Computed values

1. amorphous In-Ga-Zn-O (In:Ga:Zn = 10:1:1), O atom (bonded to 2 In and 1 Ga; 3.00 Å from the defect) at an O vacancy (charge +2; the missing O was bonded to 3 In; nearest metals In at 2.3 Å, In at 2.5 Å, In at 3.0 Å, In at 3.2 Å and In at 3.5 Å): DFT (r2SCAN) (remark: such values missed their lab check; a learned potential made the glass) ¹⁷O C_Q 5.43 MHz, quadrupole asymmetry parameter η 0.51
2. the gas-phase dissociation BH2(PH3) → BH2 + PH3: PBE0-D3(BJ)//ωB97X-D3(BJ) (remark: not checked against measurements) energy required to break the bond at T = 0 K 1.71 eV
3. Ti2AlC [P63/mmc], slip by 1/3[11-20] on (0001), between atomic planes 2.28 Å apart: PBEsol on r²SCAN geometries (remark: not checked against measurements) γus (normal relaxation only) 1445 mJ/m²
4. amorphous In-Ga-Zn oxide (In:Ga:Zn = 2:2:1), Ga atom (bonded to 4 O at 1.82 to 1.88 Å), defect-free, quenched sample 7: DFT (r2SCAN) (remark: such values missed their lab check; a learned potential made the glass) gallium-71 quadrupolar coupling C_Q 16.4 MHz, quadrupole asymmetry parameter η 0.79
5. clean Si(001)-2×1, with one As atom in the nearest like top site that isn't bonded to the site, reaction AsH3(g) → AsH2* + H* (dissociative adsorption) at the two atoms of one dimer (bare Si and bare Si), 2.36 nm² cell: RPBE//r²SCAN+rVV10 (remark: r2SCAN+rVV10 missed its lab check on barriers; a lower path may exist; the adsorbed state is at another site) activation barrier from the adsorbed state 0.58 eV
6. InN [No. 186], inclusion of four cubically stacked layers on (0001), both interfaces combined, period 57 Å: TASK on r²SCAN geometries (remark: not checked against measurements) calculated narrowing of the energy gap Eg 0.191 eV, valence band maximum relative to that of the perfect crystal 0.117 eV, ΔEc relative to the perfect crystal (positive = higher in energy) -0.074 eV
7. reaction TiCpCl* → TiCl* + (Cp)* on Si-terminated C54-TiSi2(111): harmonic transition-state theory on optB88-vdW//rev-vdW-DF2 (remark: the same calculation in rev-vdW-DF2 missed its lab check on barriers; the surface itself rearranges; the saddle is mainly another motion than the bond's breaking) base-10 logarithm of the per-site reverse rate constant in s⁻¹ at 300 °C and unit coverages 7.2
8. Al at the Σ5 (310)[001] symmetric tilt grain boundary in fcc Cu, one solute atom per 0.81 nm²: DFT (r2SCAN) (remark: not checked against measurements) segregation energy to the free surface, referenced to a substitutional solute in bulk Cu, most favourable site on either fracture surface (negative favours segregation) -0.06 eV
9. F⁻ + BI⁺ ion-pair channel of gas-phase BFI under electron impact: PBE0-D3(BJ)//ωB97X-D3(BJ) (remark: not checked against measurements) 0 K thermochemical limit for the reaction 11.64 eV
10. Ag on Ta's site in amorphous Ta50N32O18, mean over sites: DFT (r2SCAN) (remark: a learned potential made the glass) Bader charge of Ag -0.16 e, atoms-in-molecules (AIM) volume of Ag 16.1 Å³, on-site magnetic moment of Ag 0.0 μ_B, shortest interatomic distance from Ag 2.22 angstrom
11. ZB InAs, Cl substitutional on As (Cl(As)), defect charge +2, concentration 1e20 cm⁻³, carrier-phonon scattering not included: r²SCAN + T-matrix and Boltzmann transport (remark: this method missed its lab check on dopants that give free carriers; the host's gap nearly or wholly closes in this functional) average phonon-defect scattering rate at 0.5 THz due to the mass difference only 0.0072 ns⁻¹, average phonon-defect scattering rate at 1 THz due to the mass difference only 0.16 ns⁻¹, average phonon-defect scattering rate at 1.5 THz due to the mass difference only 2.1 ns⁻¹, average phonon-defect scattering rate at 2 THz due to the mass difference only 3.0 ns⁻¹
12. layered hexagonal (held flat) ZnO with Be on 4.17% of the cation sites, stress-free, one quasi-random Zn46Be2O48 cell: DFT-PBEsol (remark: not checked against measurements) relative energy with respect to the wurtzite phase 139.2 meV per formula unit
13. the gas-phase reaction SiH3(OCH2CF3) → SiH2 + CF3CH2OH: transition-state theory on ωB97M-V//PBE0-D3(BJ) (remark: not checked against measurements) log10 of the high-pressure-limit rate constant in s⁻¹ at 200 °C -22.3, log10 of the high-pressure-limit rate constant in s⁻¹ at 300 °C -16.0, log10 of the high-pressure-limit rate constant in s⁻¹ at 400 °C -11.6
14. *N(CH3)2 + *NH3 → *HN(CH3)2 + *NH2 on the mixed N/Ti-terminated TiN(100) surface: RPBE//rev-vdW-DF2 (remark: a lower minimum lies just before the saddle; the top lies below the separated reactants or products) ETS − EIS, with the reactants adsorbed separately as the initial state 0.04 eV
15. the aqueous cleavage of the Si-N bond of Si(NH2)2F-NH2 (a cluster model of silicon nitride) by OH⁻, 3 further explicit waters, etchant at 1 mol/L, associative path: ωB97M-V/SMD//B3LYP-D4 (remark: this method missed its lab check; the change with temperature is unreliable; ωB97M-V's Si-N barriers are far below those from measured etch rates) Gibbs free energy of activation ΔG‡ at 80 °C for the greatest climb from the reactants or any previously reached minimum 75.6 kJ/mol, log10(k_Eyring/s⁻¹) per bond at 80 °C with 1 mol/L etchant 1.7
16. α-Al2O3 [No. 167], La substitutional on Al (La(Al)), charge +1, spin 1/2, about C1 symmetry, nucleus: O with 4 Al at 1.84 to 1.99 Å, 2.75 Å from the atom with the most spin: PBEsol on HSE06 geometries isotropic hyperfine interaction with the oxygen-17 nucleus -2.39 MHz, axial component of the ¹⁷O hyperfine tensor, (A∥ − A_iso)/2 -5.15 MHz, eQV_zz/h at the ¹⁷O nucleus 2.01 MHz, net spin within the atom's Voronoi cell 0.031 electrons
17. the gas-phase dissociation Ir(SiH3) → Ir + SiH3: B2GP-PLYP-D3(BJ)//ωB97X-D3(BJ) (remark: not checked against measurements) energy required to break the bond at T = 0 K 3.13 eV
18. perovskite-type LaScO3, (001) layer biaxially strained by +3%, P21/m space group, pseudocubic a axis no longer than b: DFT (LDA) (remark: the same calculation in PBEsol on the r2SCAN+rVV10 structure missed its lab check) a-axis high-frequency permittivity ε∞ 5.13, optical dielectric constant along the b axis 4.96, clamped-ion dielectric constant in the c direction 5.13
19. surface reaction Al(N(CH3)2)2(ads) + RuCl2(CO)3(ads) → Al(N(CH3)2)2Cl(ads) + RuCl(CO)3(ads) on Al-terminated RuAl(100): optB88-vdW//rev-vdW-DF2 (remark: the same calculation in rev-vdW-DF2 missed its lab check; close to its periodic image, so may depend on the cell's size; a lower path, on which other bonds change too, may exist; a lower minimum lies just before the saddle) ETS − EIS, with the reactants adsorbed separately as the initial state 0.13 eV
20. bare Ru(0001), reaction AlMe2(OiPr) → AlMe(OiPr)* + Me* (AlMe2(OiPr) = isopropoxodimethylaluminium) at a full inhibitor layer of acetylacetone (enol) (bound by Hacac → C5H7O2* + ½ H2; 2.5 per nm²), less one molecule per cell,, 1.57 nm² cell: r²SCAN+rVV10 (remark: not checked against measurements; other bonds change too) ΔE_rxn (separated reactants → adsorbed products) -2.98 eV
21. amorphous In-Ga-Zn oxide (In:Ga:Zn = 1:3:2), Zn atom (bonded to 4 O at 1.89 to 2.01 Å), defect-free, quenched sample 5: HSE06 on r²SCAN geometries (remark: such values missed their lab check; a learned potential made the glass) zinc-67 quadrupolar coupling C_Q 18.9 MHz
22. c-BP, Sb substitutional on B (Sb(B)), charge state +1, 1 unpaired electron, free-carrier scattering neglected, defect concentration 1 × 10²⁰ cm⁻³: HSE06 (partly with r²SCAN force constants) + T-matrix and Boltzmann transport (remark: the same calculation in r2SCAN missed its lab check on dopants that give free carriers; leaves out scattering by the defect's spin or reorientation; from a small supercell, whose images affect the defect strongly) lattice thermal conductivity at 300 K with defect scattering from the mass difference only 148 W/(m·K), lattice thermal conductivity at 300 K with defect scattering from force-constant changes only 207 W/(m·K)
23. Ge(100) 2×1 with both atoms of every dimer bearing one Cl, etch step H(g) → H (on its neighbour Ge), with the surface's Ge-Ge parted (the first reaction of H• near the Ge-Ge back bond of (*Ge)2GeCl2; once the site has reacted with 1 Cl2), 1.28 nm² surface cell: transition-state theory on HSE06-D3(BJ)//r²SCAN+rVV10 (remark: this method missed its lab check on barriers; a lower path may exist; another bond may react more easily; includes the strain of a crowded layer; semilocal DFT tends to lower or remove radicals' barriers; the saddle may be that of another motion) base-10 logarithm of the forward rate per unoccupied site in s⁻¹, from the gas at 1 Torr, 25 °C 4.6, base-10 logarithm of the forward rate per unoccupied site in s⁻¹, from the gas at 1 Torr, 250 °C 4.9, base-10 logarithm of the forward rate per unoccupied site in s⁻¹, from the gas at 1 Torr, 600 °C 5.1
24. dissociative electron attachment to gas-phase SbHCl2 yielding SbHCl⁻ + Cl: CCSD(T)//ωB97X-D3(BJ) (remark: not checked against measurements) 0 K thermochemical limit for the reaction 1.62 eV